Calculated properties

Formula & Symmetry & Case & Method & Remark & Surface energy γ [J m⁻²] \\
\hline
Nb3TiC2As2 & No. 156 & (11-20) surface, t_film = 6.5 Å & r2SCAN+rVV10 & doubtful: it includes the strain energy of another functional's geometry & 2.63 \\
Rh2SrAs2 & No. 14 & (100) surface, t_film = 8.4 Å & PET-OMAD-S (machine-learned potential) & - & 0.84 \\
FeCo3 & I4/mmm & (100) surface, 5.2 Å film & HSE06 & doubtful: it includes the strain energy of another functional's geometry & 1.85 \\
CdMgRb2F6 & No. 225 & (110) surface, t_film = 11.9 Å & BEEF-vdW & doubtful: it includes the strain energy of another functional's geometry & 0.84 \\
Y4AsTe3 & No. 139 & (100) surface, t_film = 12.0 Å & r2SCAN+SOC & doubtful: it includes the strain energy of another functional's geometry & 0.44 \\
Ag2AuSr & No. 160 & (11-20) surface, t_film = 7.0 Å & MS0 & doubtful: it includes the strain energy of another functional's geometry & 0.77 \\
Al2PdPtLa & No. 129 & (100) surface, t_film = 6.5 Å & HSE12s & doubtful: it includes the strain energy of another functional's geometry & 1.29 \\
L21 GaNi2Hf & - & (110) surface, t_film = 8.5 Å & r2SCAN+rVV10 & doubtful: it includes the strain energy of another functional's geometry & 2.09 \\
AlPtSr2 & No. 160 & (11-20) surface, t_film = 4.3 Å & HSE06 & doubtful: it includes the strain energy of another functional's geometry & 0.58 \\
Cs2SeCl6 & No. 225 & (110) surface, t_film = 10.9 Å & PBEsol & - & 0.10 \\
WNi3Zn2 & P4/mmm & (101) surface, 7.7 Å film & MS0 & doubtful: it includes the strain energy of another functional's geometry & 2.41 \\
Cu4MnSc5 & No. 123 & (110) surface, t_film = 9.0 Å & SevenNet-0 (machine-learned potential) & - & 1.06 \\
NiCo4 & No. 71 & (001) surface, t_film = 18.3 Å & PBEsol & - & 2.97 \\
Al2HfSc4 & No. 166 & (11-20) surface, t_film = 9.6 Å & HISS & doubtful: it includes the strain energy of another functional's geometry & 1.35 \\
SnHf4C2Se & No. 187 & (11-20) surface, t_film = 5.0 Å & r2SCAN & - & 2.13 \\
ScRh3 & Pm-3m & (111) surface, 6.7 Å film & PBEsol & - & 2.16 \\
GaTi3O & No. 63 & (110) surface, t_film = 8.9 Å & HSE06 & doubtful: it includes the strain energy of another functional's geometry & 2.12 \\
B2 ScZn & Pm-3m & (110) surface, 7.0 Å film & MACE-MPA-0 (machine-learned potential) & - & 1.28 \\
Cu4Ni2Sc & No. 139 & (101) surface, t_film = 7.4 Å & PBEsol & - & 2.03 \\
Cu9NiPt2 & No. 164 & (0001) surface, t_film = 6.3 Å & EAM (force field) & - & 2.14 \\
Ag2CaLi2As2 & No. 166 & (11-20) surface, t_film = 11.0 Å & PET-OMAD-S (machine-learned potential) & - & 0.84 \\
Hf2S3 & C2/m & (010) surface, 21.2 Å film & HSE03 & doubtful: it includes the strain energy of another functional's geometry & 0.68 \\
V2CS & R-3m & (11-20) surface, 9.1 Å film & r2SCAN & - & 2.15 \\
LaNi2Al5 & Immm & (010) surface, 14.0 Å film & HSE06 & doubtful: it includes the strain energy of another functional's geometry & 1.69 \\